Calculated properties

Rh₂Pd₇ (space group Fmmm, no. 69) | LDA | DOS within ~0.2 eV of EF: 2.164 states/eV per atom
DyAgCu₄ (space group F-43m, no. 216), +2% equibiaxial strain in (111), other strain components zero | GGA-PBEsol (remark: doubtful) | DOS within ~0.2 eV of EF: 1.497 states/eV per atom | degree of spin polarisation around EF: -60.84 %
FeCoIn (space group I4mm, no. 107) | r²SCAN | DOS within ~0.2 eV of EF: 0.594 states/eV per atom | average vF: 4.421 10⁵ m/s | degree of spin polarisation around EF: -57.82 % | arithmetic mean of the Voigt and Reuss shear moduli: 58.41 GPa | modulus of elasticity (Hill average): 151.6 GPa | single-crystal elastic constant C11: 177.8 GPa
Mo₄NbN₄ (space group I4/m, no. 87) | AM05 | DOS within ~0.2 eV of EF: 0.352 states/eV per atom
VPdAu (space group Pmmm), -2% uniaxial strain along [001] | SCAN | DOS within ~0.2 eV of EF: 0.675 states/eV per atom
ScCuAl₄Ge₂ (space group R-3m, no. 166), strained +1.2% in shear between [0001] and [11-20] | GGA-PBEsol | DOS within ~0.2 eV of EF: 0.200 states/eV per atom | ΔE vs. the undeformed cell: 0.464 meV per atom | stress in shear: 0.709 GPa
Pd₃Ag₂ (space group P4/mmm, no. 123), +1% biaxial strain parallel to (001) | HSE | DOS within ~0.2 eV of EF: 0.464 states/eV per atom | ΔE vs. the undeformed cell: 1.096 meV per atom | half-trace of the in-plane stress tensor (compression negative): 1.068 GPa
ScTa₂Sn₄ (space group I4/mmm, no. 139) | HSE | DOS within ~0.2 eV of EF: 0.630 states/eV per atom